Calculated properties

Bi₃InSeTe₅ in Cm by r2SCAN → electron effective mass 0.27 m0